When BaAuIn3 (I4mm) is calculated with HSE06, the B0 is 50 GPa.

When TiAuAl2 (P4/mmm) is calculated with HSE06, the B0 is 136 GPa.

When BaIr2Co (R3m) is calculated with MACE-MPA-0 (machine-learned potential), the B0 is 91 GPa.

We ran PBEsol on SrB2SiS6 (P1) and found that its B0 is 50 GPa.

When Ni2InAuSn2 (P-4m2) is calculated with SevenNet-l3i5 (machine-learned potential), the B0 is 93 GPa.

When CaAl2Ge2O8 (P-3) is calculated with PET-OMat-S (machine-learned potential), the B0 is 89 GPa.

We ran PET-MAD-S 1.6 (machine-learned potential) on AlInAsBi (Pmm2) and found that its B0 is 50 GPa.

We ran PET-MAD-S 1.6 (machine-learned potential) on ordered W2Al0.25Ga0.75 (Immm) and found that its B0 is 218 GPa.

We ran PBEsol on strontium pyrovanadate (Sr2V2O7) (C2/m) and found that its B0 is 64 GPa.

We ran PET-OMat-S (machine-learned potential) on Co5Ni (P4/mmm) and found that its B0 is 169 GPa.

When Co3Cu (P4/mmm) is calculated with EAM (force field), the B0 is 158 GPa.

When AuGaSTe (Cc) is calculated with r²SCAN, the B0 is 27 GPa.

We ran SevenNet-0 (machine-learned potential) on BeHgCdSe3 (Imm2) and found that its B0 is 53 GPa.

We ran optPBE-vdW on BaN6 (Fddd) and found that its B0 is 33 GPa. Measurements on BaN6 (P21/m) find a bulk modulus of 42 GPa.

When Y6Pd2LiHg3 (I4mm) is calculated with MACE-MPA-0 (machine-learned potential), the B0 is 63 GPa.

We ran PBEsol on Zr3BC3 (P4/mmm) and found that its B0 is 212 GPa.

When Ta2WN3 (R32) is calculated with PET-OMAD-S (machine-learned potential), the B0 is 337 GPa.

When Pb3MoO6 (R-3) is calculated with HSE12s, the B0 is 70 GPa.

We ran PET-OMAD-S (machine-learned potential) on TiZrSnC (P-6m2) and found that its B0 is 126 GPa.

When Cu5Ge (Cmmm) is calculated with SevenNet-0 (machine-learned potential), the B0 is 126 GPa.

When LiScSTe (P3m1) is calculated with MACE-MPA-0 (machine-learned potential), the B0 is 47 GPa.

When Mg2Zn4Se3Te3 (P3m1) is calculated with PBEsol, the B0 is 50 GPa.

When BaPdAgCd (R3m) is calculated with PBEsol, the B0 is 46 GPa.

We ran BLYP on ScPdCuSn (F-43m) and found that its B0 is 93 GPa.

When indium tantalate (InTaO4) (Cmmm) is calculated with PBEsol, the B0 is 190 GPa. In experiments on InTaO4 (wolframite, P2/c), the bulk modulus is 179 GPa.

We ran PBEsol on NbPt6Sn (P4/mmm) and found that its B0 is 244 GPa.

We ran PET-MAD-S 1.6 (machine-learned potential) on Ir7Cd (Fm-3m) and found that its B0 is 269 GPa.

We ran PET-OMat-S (machine-learned potential) on TiW4 (R-3m) and found that its B0 is 252 GPa.

We ran MACE-MPA-0 (machine-learned potential) on CaAg5 (F-43m) and found that its B0 is 60 GPa.

When La2AuCuGe2 (P3m1) is calculated with PET-OMAD-S (machine-learned potential), the B0 is 82 GPa.

When W3V (Cmcm) is calculated with MACE-MPA-0 (machine-learned potential), the B0 is 328 GPa.

We ran PET-OMAD-S (machine-learned potential) on Ru3CuAl4 (P4/mmm) and found that its B0 is 180 GPa.